orthorhombic Ca2PF(010) (Pmmn), film 6.4 angstroms in thickness
functional: GGA-PBEsol
surface energy: 0.88 J/m²

CaAu2GaAl (I-4m2)
functional: SevenNet-0 (machine-learned potential)
remark: without LO-TO splitting
ω_max(Γ): 193 cm^-1